Computed values

- CaFeNbO₆Sr in F-43m, cubic, at 10 GPa: PET-OMat-S (machine-learned potential) volume 11 Å³/atom
- lanthanum(III) iodide in No. 176: PW91 volume 40 Å³/atom
- Sn<sub>4</sub>S<sub>2</sub>TeSe in No. 6: r2SCAN+rVV10 volume 27 Å³/atom
- ordered CdS<sub>0.8</sub>Se<sub>0.2</sub> in No. 119: Stillinger-Weber (force field) volume 25 Å³/atom